First-principles data

Compound	Symmetry	Functional	Magnetization M [μB/atom]
Al6Sb4O15	P3	r2SCAN meta-GGA	0.0
BaAl4Se7	Pc	HSEsol	0.0
Tl3VO4	I-43m	r2SCAN meta-GGA	0.0
Pb15Ti16SnO48	P4mm	r2SCAN meta-GGA	0.0
MoTc4Si3	C2/m	r2SCAN meta-GGA	0.0
KTlSe	Pbcm	r2SCAN+rVV10	0.0
BiAuP2S6	R3	r2SCAN meta-GGA	0.0
Hf(CN2)2	Pn-3m	r2SCAN meta-GGA	0.0
Cu2ZnTiTe4	I-4	r2SCAN meta-GGA	0.0
Ta7Rh6B8	P6/m	r2SCAN meta-GGA	0.0
BaCaZnTe3	Pnma	r2SCAN meta-GGA	0.0
Ag3AuGa4Te8	P-4	r2SCAN+rVV10	0.0
zinc-blende GaP	F-43m	HSE06 hybrid DFT	0.0
Ga4GeSe4	Pa-3	HSEsol	0.0
MoIrPt	Imm2	r2SCAN meta-GGA	0.0
LaAc2BiThO4Te	P4/nmm	HSE06 hybrid DFT	0.0
BaN4	Pnma	r2SCAN meta-GGA	0.0
K3Sr5ThF17	Pm	r2SCAN meta-GGA	0.0
RbBa2GaTe4	Pnma	r2SCAN+rVV10	0.0
InTaO4	I41md	r2SCAN meta-GGA	0.0
Pt3B2S6	P6/m	r2SCAN meta-GGA	0.0
NaLi11P4	R-3m	r2SCAN+rVV10	0.0
ScNbO4	I41/a	HSE06 hybrid DFT	0.0
antiperovskite Co3SnC	Pm-3m	r2SCAN meta-GGA	0.6